OH-terminated amorphous SiO2 (4.1 OH nm⁻²), reaction O-[C5H15N2Si]* + HfCl4 → O-HfCl3* + [C5H15N2Si]Cl at a full inhibitor layer of tris(dimethylamino)(methyl)silane (bound by SiMe(NMe2)3 + H* → SiC5H15N2* + C2H7N; 1.4 per nm²), 1.45 nm² periodic slab, gas held at 10 Pa
functional: transition-state theory on ωB97M-V//r²SCAN+rVV10
remark: not checked against measurements; an unconfirmed saddle; one patch of a glass that a learned potential made; other bonds change too; the slab has a lower form; with estimated vibrations
log10 of the rate constant of the reaction from the adsorbed state in s⁻¹ (250 °C): -0.4